Compound, Space group, System, Functional, Remark, Electron work function [eV]
Ru5Rh, P-6m2, "(11-20) surface, 6.7 Å film", SOGGA, -, 4.5
RuIr, P-6m2, "(11-20) surface, 5.4 Å film", r²SCAN+SOC, -, 4.7
TaAs2, I4/mmm, "(101) surface, 9.5 Å film", optB88-vdW, -, 5.0
rubidium chromium chloride Rb2CrCl4, "I4/mmm, #139", "(100) facet, 9.9 Å film", TM, doubtful, 3.1